Computed values

Task: estimate the CAM-B3LYP result for a neutral Te vacancy (V$_\text{Te}$) in Mg$_2$CdTeO$_6$ [R3] (40-atom host supercell).
Answer: computed E$_{LUMO}$ − E$_{HOMO}$ 5.411 eV, total spin moment m$_s$ of the cell 6 μ_B and maximum local spin moment 0.861 μ_B

Task: estimate the HISS result for CoNi$_2$B [P1].
Answer: net spin moment 0.70 μ_B/atom

Task: estimate the r2SCAN+SOC result for a neutral Sr vacancy (site 1 of 2) in Sr3ScTi2O9 [P-3m1] (30-atom cell, from the pure elements) (remark: doubtful: it includes the strain energy of another functional's geometry).
Answer: formation energy E$_f$ 10.08 eV

Task: estimate the vdW-DF2 result for GaAl$_2$PSb$_2$ [Imm2].
Answer: computed band gap 0.50 eV

Q: What does BEEF-vdW give for Mg substituting for Ba (20-fold site) in orthorhombic Ba2SiO4 [Pnma] (1 in 8)?
A: The computed maximum gap around the Fermi energy is 3.914 eV and the computed E$_{LUMO}$ − E$_{HOMO}$ is 3.914 eV.

Task: estimate the DFT-HSE06 result for the (010) surface of BaWN3 [C2/m] (5.8 Å film).
Answer: mean NN distance 1.885 angstrom, separation of the film's two opposite outermost atomic planes 4.324 angstrom and min. internuclear distance 1.307 angstrom

Task: estimate the PBEsol+D3(BJ) result for the (010) surface of InGa2Sb3 [C2221] (9.4 Å film) (remark: doubtful: the cells may differ in a second way, such as a distortion that only some of them made, so their differences needn't come from the stated change).
Answer: electronic DOS in a window of about ±0.2 eV centered on the Fermi energy 0.377 states/eV per atom

Q: What does PET-OMat-S (machine-learned potential) give for Ti$_2$Ru$_4$Ni$_2$AlSi$_3$ [I4mm] (remark: doubtful: the cell and its end members may not have kept one structure)?
A: The TiRu$_2$NiAl$_2$–TiRu$_2$NiSi$_2$ mixing energy (P4mm endmembers as reference) is -23.09 meV/atom.